First-principles data

HSE06 ΔSCF on r2SCAN+rVV10 geometries predicts that a C atom (in C10H14IrO4; bonded to 3 H and C; one of 4 alike) of the adsorbed product of the step O-H* + Ir(acac)3 → O-Ir(acac)2* + Hacac on hydroxylated α-Al2O3(0001) termination with 15.3 μ-OH/nm² (0.73 nm⁻² coverage) (remark: not checked against measurements; the product may have lower forms) has a core-level C 1s binding-energy shift (relative to C bonded to 3 H and C in gaseous Ir(acac)3) of -1.02 eV.

HSE06 ΔSCF on r2SCAN+rVV10 geometries gives a C atom (in a molecule with no bond to the surface; bonded to 2 H and 2 C; C-C 1.52 Å) of intact adsorbed butanal on a-SiO2 functionalized with OH at 4.1 groups/nm² (0.69 nm⁻² coverage) (remark: not checked against measurements; one small patch, and a learned potential made the glass; the surface is metastable, as it has a lower form; at best metastable, as a reacted form is lower) a core-level C 1s binding-energy shift (relative to C bonded to 2 H and 2 C in gaseous butanal, 1.52 and 1.52 Å from its heavy neighbours) of -0.42 eV.

r2SCAN ΔSCF on r2SCAN+rVV10 geometries gives a C atom (in C5HF6O2, which has no bond to the surface; bonded to 3 F and C; one of 2 alike) of reacted hexafluoroacetylacetone (enol) (split into C5HF6O2 (with no bond to the surface) and H (on N)) on Si3N4(0001) (β phase, NH2: 6.0 nm⁻², NH: 6.0 nm⁻²) (0.67 nm⁻² coverage) (remark: not checked against measurements; other products may be lower) a core-level C 1s binding-energy shift (relative to C bonded to 3 F and C in gaseous Hhfac, 1.32, 1.34, 1.35 and 1.54 Å from its heavy neighbours) of -2.79 eV, an initial-state part of the C 1s shift (relative to C bonded to 3 F and C in gaseous Hhfac, 1.32, 1.34, 1.35 and 1.54 Å from its heavy neighbours) of -1.87 eV and a final-state (screening) part of the C 1s shift (relative to C bonded to 3 F and C in gaseous Hhfac, 1.32, 1.34, 1.35 and 1.54 Å from its heavy neighbours) of -0.92 eV.

HSE06 ΔSCF predicts that a C atom (bonded to 3 Si at 1.78 to 1.79 Å; 0.0 Å from the defect's centre; 0.8 Å into the 4H-SiC from the interface at the C face (000-1) of 4H-SiC) at a C dangling bond (backed by three Si) (charge -1; 0.8 Å into the 4H-SiC from the interface at the C face (000-1) of 4H-SiC) in a stack of SiO2/4H-SiC (polar faces) (remark: atoms' shifts narrowly missed their lab check; one small model of the interface) has a core-level C 1s binding-energy shift (relative to the same atom without the defect) of -2.40 eV.

RPBE ΔSCF on r2SCAN+rVV10 geometries predicts that a C atom (bonded to O and Ru, and to 3 Ru of the surface; one of 2 alike) of intact adsorbed RuCpEt(CO)2 on Ru(0001), with a quarter layer of O in hcp hollows (2×2) (coverage 0.99 per nm²) (remark: not checked against measurements; at best metastable, as a reacted form is lower) has a core-level C 1s binding-energy shift (relative to C bonded to O and Ru in gaseous RuCpEt(CO)2, after adding the adsorbate-free surface's work function) of -1.91 eV.

RPBE ΔSCF on r2SCAN+rVV10 geometries gives a C atom (in C8H13Pt; bonded to 3 H and C) of the adsorbed product of the step Pt(MeCp)Me3 → Pt(MeCp)Me2* + Me* on bare Ir(111) (coverage 0.98 per nm²) (remark: not checked against measurements; the product may have lower forms) a core-level C 1s binding-energy shift (relative to C bonded to 3 H and C in gaseous Pt(MeCp)Me3, after adding the adsorbate-free surface's work function) of -0.99 eV.

r2SCAN ΔSCF on r2SCAN+rVV10 geometries predicts that a C atom (in C2HF3O2; bonded to 3 F and C) of reacted CF3COOH (inserted into a surface Si-Si bond) on Si(100)-(2×1) with one OH and one H coadsorbed on each dimer in a non-alternating arrangement along the row (0.85 nm⁻² coverage) (remark: not checked against measurements; other products may be lower; less sure, as electrons probably drifted into a level that the hole pulls down) has a core-level C 1s binding-energy shift (relative to C bonded to 3 F and C in gaseous CF3COOH) of -2.51 eV and a final-state (screening) part of the C 1s shift (relative to C bonded to 3 F and C in gaseous CF3COOH) of -1.83 eV.

RPBE ΔSCF on r2SCAN+rVV10 geometries gives a C atom (in C6H14N; bonded to 3 H and C; one of 4 alike) of the adsorbed product of the step SiH3(NiPr2) → SiH3* + NiPr2* on bare (110)-oriented molybdenum surface (0.89 nm⁻² coverage) (remark: not checked against measurements; the product may have lower forms) a core-level C 1s binding-energy shift (relative to C bonded to 3 H and C in gaseous SiH3(NiPr2), after adding the adsorbate-free surface's work function) of -0.84 eV.

HSE06 ΔSCF on r2SCAN+rVV10 geometries gives a C atom (bonded to 3 F and C) of intact adsorbed CF3COOH on monoclinic HfO2(-111) hydroxylated to 2.3 bridged and 2.3 terminal OH groups/nm² (0.76 nm⁻² coverage) (remark: not checked against measurements; at best metastable, as a reacted form is lower; a bond of the surface opens) a core-level C 1s binding-energy shift (relative to C bonded to 3 F and C in gaseous CF3COOH) of -2.30 eV.